Simulation summary

* Ca$_{2}$SbBr (space group R$\bar{3}$m): r²SCAN+rVV10 bulk modulus 30 GPa
* vacancy-ordered double perovskite Cs$_{2}$TiBr$_{6}$: r²SCAN+rVV10 bulk modulus 16 GPa
* Ca$_{2}$BiCl (space group R$\bar{3}$m): r²SCAN+rVV10 bulk modulus 28 GPa
* Ca2PI (space group R-3m): r²SCAN+rVV10 bulk modulus 38 GPa